Computed values

Task: estimate the r2SCAN result for lithium carbonate (Li2CO3) (P4_2mc).
Answer: magnetic moment per atom 0.0 μ_B/atom

Task: estimate the r2SCAN+U+V result for NiMnF4 (P2/c) (element: Ni).
Answer: average Hubbard interaction ⟨U⟩ by the linear-response (LR) method at the r2SCAN level 6.12 eV and r2SCAN linear-response inter-site V averaged over the ligands 0.97 eV

Task: estimate the r2SCAN result for NaAcO2 (I4_1/amd).
Answer: high-frequency dielectric constant ε∞ (r2SCAN) 3.49

Task: estimate the r2SCAN+rVV10 result for TlCuO (I-4).
Answer: rigidity modulus 12 GPa and Young's modulus (Y) 32 GPa

Q: What does r2SCAN+rVV10 give for CsSr2Br4Cl (I4/mcm)?
A: The calculated band gap is 5.2 eV.

Task: estimate the r2SCAN+rVV10 result for CsAuO (I4/mmm).
Answer: formation energy -1.0 eV/atom

Task: estimate the r2SCAN+U result for boron oxide-II.
Answer: mass per unit volume 3.10 g cm⁻³
When it is measured, the density is 3.11 g/cm³ (B2O3-II).

Q: What does r2SCAN+rVV10 give for C6H8O4Se2 (P-1)?
A: The magnetic moment per atom is 0.0 μ_B/atom.

Q: What does r2SCAN+U give for NiMn12Cl24F2 (P-3)?
A: The V/N is 23 Å³ per atom.

Task: estimate the r2SCAN+rVV10 result for Li2Tl2GeTe4 (Fmm2).
Answer: calculated band gap 0.8 eV

Task: estimate the r2SCAN result for GdWB2 (Pmmn).
Answer: rigidity modulus 59 GPa and Young's modulus (Y) 151 GPa

Q: What does r2SCAN give for YbIn2S4 (Cccm)?
A: The B0 is 43 GPa.

Task: estimate the HSE06 result for Fr2TlAlF6 (Fm-3m).
Answer: calculated band gap 6.7 eV

Q: What does r2SCAN+U give for RbK2FeF6 (Fm-3m) (remark: the magnetic order is undecided)?
A: The maximum magnetic moment on an individual atom is 4.09 Bohr magnetons, the saturation magnetic polarisation Js is 0.32 T and the energy of the lowest non-ferromagnetic order relative to the ferromagnetic state is 0.0 meV per magnetic atom.

Q: What does r2SCAN+U give for Sr2CoO3Cl (I4mm)?
A: The magnetic moment per atom is 0.0 μ_B/atom.

Q: What does r2SCAN give for Li6BN3 (R-3m)?
A: The V/N is 10 Å³ per atom.

Task: estimate the r2SCAN result for YHfN2 (R-3m).
Answer: formation energy -2.0 eV/atom

Task: estimate the r2SCAN result for Eu2Ti2O5S2 (I4/mmm).
Answer: mass per unit volume 5.36 g cm⁻³, decomposition energy (negative if stable) 25 meV atom⁻¹, cohesive energy Ec 6.00 eV/atom and D(EF) 0.36 per eV per atom

Q: What does r2SCAN give for CaBiO3 (P3)?
A: The formation energy is -1.9 eV/atom.

Task: estimate the r2SCAN+U result for Mn3CrO4 (P-42m).
Answer: mass per unit volume 4.63 g cm⁻³

Task: estimate the r2SCAN+U+rVV10 result for NaMnO2 (P21/c).
Answer: formation energy -2.0 eV/atom

Task: estimate the r2SCAN result for MnScF6 (C2/m) (remark: the magnetic order is undecided).
Answer: magnetic moment per atom 0.5 μ_B/atom

Task: estimate the PBE result for AlTaO4 (C2).
Answer: mass per unit volume 6.42 g cm⁻³, decomposition energy (negative if stable) 42 meV atom⁻¹ and cohesive energy Ec 6.89 eV/atom
Experiment gives AlTaO4 (alumotantite, Pbcn) a density of 7.47 g/cm³.

Q: What does r2SCAN+rVV10 give for Li4GdAs2 (R-3m)?
A: The B0 is 51 GPa.